Computed values

When Cs2Mn4SnAs2 [I4/mmm] is calculated with r2SCAN+rVV10, the maximum on-site magnetic moment is 4.10 μB, the magnetization is 0.00 T and the energy of the lowest non-ferromagnetic order relative to the ferromagnetic state is -262 meV per magnetic atom.

We ran DFT-r2SCAN on SrAlSi$_2$ [No. 164] and found that its formation enthalpy is -0.37 eV per atom.

When CoIrGe2 [Pmn21] is calculated with DFT-r2SCAN, the ρ$_{calc}$ is 11.41 g cm⁻³, the energy above the lowest-energy combination of other phases is 45 meV atom⁻¹, the atomization energy per atom is 5.10 eV per atom and the Fermi-level density of states is 0.48 per eV per atom.

When HfPt5As [P4/mmm] is calculated with DFT-r2SCAN, the formation enthalpy is -0.77 eV per atom.

When MgFeS2 [R-3m] is calculated with DFT-r2SCAN, the mean atomic volume is 16.8 Å³ per atom.

We ran DFT-r2SCAN on AuPb$_3$ [No. 221] and found that its ρ$_{calc}$ is 12.49 g cm⁻³, its energy above the lowest-energy combination of other phases is 116 meV atom⁻¹ and its Fermi-level density of states is 0.47 per eV per atom. Experiment gives AuPb3 (tetragonal, I-42m) a density of 12.8 g/cm³.

We ran DFT-r2SCAN on Gd$_3$Fe$_2$Co$_9$Ni$_4$ [No. 191] and found that its ρ$_{calc}$ is 8.93 g cm⁻³, its energy above the lowest-energy combination of other phases is 67 meV atom⁻¹, its atomization energy per atom is 4.71 eV per atom and its Fermi-level density of states is 0.75 per eV per atom.

We ran DFT-r2SCAN on RuTa$_2$S$_4$ [No. 58] and found that its modulus of rigidity (G) is 95 GPa and its elastic modulus (E) is 234 GPa.

We ran DFT-r2SCAN on CsAgO2 [Cmcm] and found that its ρ$_{calc}$ is 4.68 g cm⁻³, its energy above the lowest-energy combination of other phases is -38 meV atom⁻¹ and its atomization energy per atom is 3.07 eV per atom.

When Hf$_3$(BO$_3$)$_4$ [No. 155] is calculated with DFT-PBE, the calculated band gap E$_g$ is 4.55 eV.

We ran DFT-r2SCAN on Sr$_2$Cu(PO$_4$)$_2$ [No. 12] and found that its calculated minimum direct energy gap is 1.93 eV.

When HfCoAs2 [P-3m1] is calculated with r2SCAN with spin-orbit coupling, self-consistent, the self-consistent r2SCAN magnetocrystalline anisotropy constant K is -1.61 MJ/m³ and the magnetocrystalline anisotropy energy (MAE) per magnetic atom from self-consistent r²SCAN calculations is -0.682 meV.